When a neutral missing W atom (VW) in tetragonal tungsten disilicide (27-atom cell) is calculated with LDA, the density of states within about 0.4 eV of the Fermi energy is 0.161 states/eV per atom.

When Mg on the Al site (MgAl) in AlAs (aluminum arsenide) (1 in 16) is calculated with r2SCAN, the lattice parameter a is 5.694 Å, the mean dopant–neighbour distance over the 4 closest atoms is 2.565 Å and the change in average atomic volume is 0.978 %.